Computed values

amorphous InGaZnO4 with a low mass density of 5.53 g cm⁻³, In atom (neighbours O at 2.04, 2.07, 2.15 and 2.16 Å; nearest metal Ga at 3.10 Å; 2.19 Å from the defect) at an O vacancy (charge +1; the missing O was bonded to 2 In and 1 Ga; nearest metals In at 2.0 Å, In at 2.2 Å, Ga at 2.8 Å, Zn at 3.8 Å and Zn at 4.0 Å) by LAK on r2SCAN geometries (remark: not checked against measurements; a learned potential made the glass; the isotropic part lacks core polarization; this form is never the stable one in HSE06) → isotropic ¹¹⁵In HFCC 560 MHz, weakest principal hyperfine coupling to the indium-115 nucleus 519 MHz, middle eigenvalue of the In-115 hyperfine matrix (ordered by magnitude) 526 MHz, ¹¹⁵In HFCC (largest-magnitude principal component) 635 MHz